First-principles data

CoFe (space group Pm-3m, No. 221)
functional: r2SCAN
single-crystal elastic constant C12: 141.8 GPa
single-crystal elastic constant C44: 147.2 GPa
maximum atom-resolved spin moment: 3.107 Bohr magnetons
Hill-averaged Poisson ratio: 0.252
aggregate compressional wave velocity VP: 6.506 km/s
transverse sound velocity vt of the polycrystalline aggregate: 3.744 km/s
measured: ordered moment 3 μB (CuZn type, for Fe, ordered state)

zinc metatitanate (space group C2/m, No. 12)
functional: PBE+D3(BJ)
enthalpy of formation: -2.3 eV atom⁻¹
measured: ZnTiO3 (R-3): formation enthalpy -309.1 kcal/mol (298 K)